Within r²SCAN, ScNi2As2 in P4/nmm is found to have an avg. Bader charge (Sc) of 1.63 e, an avg. Bader charge (Ni) of -0.23 e and an avg. Bader charge (As) of -0.59 e.
Ba2IrZn3Sn4 in P-4m2 was studied in r²SCAN, where its avg. Bader charge (Ba) equals 1.25 e, its avg. Bader charge (Ir) equals -1.19 e, its avg. Bader charge (Zn) equals -0.12 e and its avg. Bader charge (Sn) equals -0.24 e.
Within r²SCAN, YFe3Ge2 in #194 is found to have an avg. Bader charge (Y) of 1.67 e, an avg. Bader charge (Fe) of 0.04 e and an avg. Bader charge (Ge) of -0.90 e.
Within r²SCAN, BaNiGe in #198 is found to have an avg. Bader charge (Ba) of 1.18 e, an avg. Bader charge (Ni) of -0.54 e and an avg. Bader charge (Ge) of -0.64 e.
MgHf3Co8 in #156 was studied in r²SCAN, where its avg. Bader charge (Mg) equals 1.57 e, its avg. Bader charge (Hf) equals 1.41 e and its avg. Bader charge (Co) equals -0.73 e.
Within r²SCAN, EuIr2Ge2 in #139 is found to have an avg. Bader charge (Eu) of 1.41 e, an avg. Bader charge (Ir) of -0.84 e and an avg. Bader charge (Ge) of 0.13 e.
Within r²SCAN, YAgAuZn in #216 is found to have an avg. Bader charge (Y) of 1.71 e, an avg. Bader charge (Ag) of -0.32 e, an avg. Bader charge (Au) of -1.13 e and an avg. Bader charge (Zn) of -0.27 e.
Ta2V3Fe in #166 was studied in r²SCAN, where its avg. Bader charge (Ta) equals 0.40 e, its avg. Bader charge (V) equals 0.16 e and its avg. Bader charge (Fe) equals -1.28 e.
Within r²SCAN, Mg3Ir4Ga4 in #71 is found to have an avg. Bader charge (Mg) of 1.61 e, an avg. Bader charge (Ir) of -1.70 e and an avg. Bader charge (Ga) of 0.49 e.
K2CuVCl6 in #5 was studied in r2SCAN+U+rVV10, where its avg. Bader charge (K) equals 0.88 e, its avg. Bader charge (Cu) equals 0.75 e, its avg. Bader charge (V) equals 1.73 e and its avg. Bader charge (Cl) equals -0.71 e.
C12H14CaN4O8 in #15 was studied in r2SCAN+rVV10, where its avg. Bader charge (Ca) equals 1.64 e, its avg. Bader charge (C) equals 0.25 e, its avg. Bader charge (O) equals -0.74 e, its avg. Bader charge (N) equals -0.24 e and its avg. Bader charge (H) equals 0.16 e.
NaMgInCl6 in #163 was studied in r2SCAN+rVV10, where its avg. Bader charge (Na) equals 0.89 e, its avg. Bader charge (Mg) equals 1.74 e, its avg. Bader charge (In) equals 1.76 e and its avg. Bader charge (Cl) equals -0.73 e.
Within r²SCAN, Dy6Co2Ga in #71 is found to have an avg. Bader charge (Dy) of 0.94 e, an avg. Bader charge (Co) of -1.80 e and an avg. Bader charge (Ga) of -2.03 e.
Within r²SCAN, Fe5Ge in #164 is found to have an avg. Bader charge (Fe) of 0.08 e and an avg. Bader charge (Ge) of -0.41 e.
ScGaO3 in #194 was studied in r²SCAN, where its avg. Bader charge (Sc) equals 2.13 e, its avg. Bader charge (Ga) equals 1.99 e and its avg. Bader charge (O) equals -1.37 e.
Within r²SCAN, Sr3Pt4In7 in C2/m is found to have an avg. Bader charge (Sr) of 1.39 e, an avg. Bader charge (Pt) of -1.43 e and an avg. Bader charge (In) of 0.22 e.
Within r2SCAN+rVV10, Cs2WS4 in Pnma is found to have an avg. Bader charge (Cs) of 0.83 e, an avg. Bader charge (W) of 1.82 e and an avg. Bader charge (S) of -0.87 e.
BaRu2Si2 in #70 was studied in r²SCAN, where its avg. Bader charge (Ba) equals 1.32 e, its avg. Bader charge (Ru) equals -1.12 e and its avg. Bader charge (Si) equals 0.46 e.
YSc2GeC in #123 was studied in r²SCAN, where its avg. Bader charge (Y) equals 1.61 e, its avg. Bader charge (Sc) equals 1.52 e, its avg. Bader charge (Ge) equals -2.25 e and its avg. Bader charge (C) equals -2.39 e.
Within r²SCAN, Sc12Ni6Sn in #204 is found to have an avg. Bader charge (Sc) of 1.27 e, an avg. Bader charge (Ni) of -1.95 e and an avg. Bader charge (Sn) of -2.53 e.
Within r²SCAN, LaAlF6 in #166 is found to have an avg. Bader charge (La) of 2.46 e, an avg. Bader charge (Al) of 2.64 e and an avg. Bader charge (F) of -0.85 e.
La5Sb4S in I4/m was studied in r2SCAN+rVV10, where its avg. Bader charge (La) equals 1.60 e, its avg. Bader charge (Sb) equals -1.63 e and its avg. Bader charge (S) equals -1.46 e.
Within r²SCAN, Zn3InAlO6 in R3m is found to have an avg. Bader charge (Zn) of 1.30 e, an avg. Bader charge (In) of 1.95 e, an avg. Bader charge (Al) of 2.57 e and an avg. Bader charge (O) of -1.41 e.
Rb2CrCl2F4 in #139 was studied in r2SCAN+U, where its avg. Bader charge (Rb) equals 0.91 e, its avg. Bader charge (Cr) equals 2.16 e, its avg. Bader charge (Cl) equals -0.63 e and its avg. Bader charge (F) equals -0.68 e.